A15 Nb3Si in #223, +1% isotropic strain within the (001) plane by rev-vdW-DF2 -> DOS within ~0.2 eV of EF 1.363 states/eV per atom
BaAu3In in #107 by r²SCAN+SOC -> DOS within ~0.2 eV of EF 0.407 states/eV per atom
Cu7Ga in Fm-3m by PET-OMat-S (machine-learned potential) -> lowest zone-center optical phonon frequency (negative if imaginary) 100.9 cm-1
CuGaSTe in I212121 by SCAN (remark: doubtful: it includes the strain energy of another functional's geometry) -> ΔEf -0.44 eV atom⁻¹
ordered Ga0.25Al0.75P0.75Sb0.25 in #156 by LDA -> calculated VBM–CBM gap 0.00 eV
Hf3SSe4Te in #156, uniaxial [11-20] strain of +0.5% by rVV10 (remark: without LO-TO splitting) -> maximum zone-center phonon frequency (no LO-TO splitting) 280 cm-1
ZrTiOSe in P-6m2 by WC -> DOS within ~0.2 eV of EF 0.676 states/eV per atom
ZrNb3C4 in #139 by r2SCAN -> ΔEf -0.79 eV atom⁻¹
Li3WO3F3 in R3 by Hartree-Fock (remark: without LO-TO splitting) -> maximum zone-center phonon frequency (no LO-TO splitting) 1057 cm-1
ordered CdSe0.5Te0.5 in #160, uniaxial [0001] strain of +2% by ωB97X -> calculated min. direct gap 4.878 eV
ordered Hf0.5Ti0.5SnC2 in #156 by r2SCAN -> unit-cell edge length a 3.521 angstrom, unit-cell edge length c 11.43 angstrom, volumetric mass density 6.925 g/cm^3, average nearest-neighbor distance ⟨dNN⟩ 2.123 angstrom, shortest Hf nearest-neighbour distance 2.158 angstrom, maximum distance from Hf to its first-shell neighbors 2.170 angstrom
CuYTe2 in #122 by PBEsol -> lowest zone-center optical phonon frequency (negative if imaginary) 33.30 cm-1